When unstrained Pd0.5Co0.5 (alloy) is measured, the band gap is 0 eV (metallic, no gap). We ran LAK on CoPd (P-6m2) (same cell size and shape as CoAg) and found that its calculated E_gap is 0.00 eV.

We ran r2SCAN+SOC on Sn₇C (Amm2) (remark: doubtful: it includes the strain energy of another functional's geometry) and found that its ΔE_f is 0.44 eV/atom.

We ran PBE0 on Mg₂CdZnO₄ (Pmm2) and found that its calculated E_g^dir is 4.532 eV.

We ran DFT (PBEsol) on GaAlO₃ (P2₁) (+1.5% uniaxial deformation along [100], cell otherwise fixed) and found that its average nearest-neighbor distance is 1.749 Å, its shortest O–X distance (X in the first shell) is 1.700 Å and its maximum distance from O to its first-shell neighbors is 1.903 Å.